crystal	symmetry	method	remark	result
MnFeCo2	P4/mmm	DFT-PBEsol	-	density of electronic states g(E) within roughly 0.4 eV on either side of the Fermi level 0.670 states/eV per atom; spin polarisation in the vicinity of the Fermi level 25.11 %; maximum site-projected spin moment 2.788 Bohr magnetons; formation energy referenced to the P4/mmm phases of MnFe3 and MnCo3 -82.12 meV per atom
Mn2FeCo3P3	Amm2	DFT-r2SCAN	doubtful: the average over energy may be far from the value at the Fermi level itself, and can even change the other way	density of electronic states g(E) within roughly 0.4 eV on either side of the Fermi level 0.400 states/eV per atom; spin polarisation in the vicinity of the Fermi level -41.99 %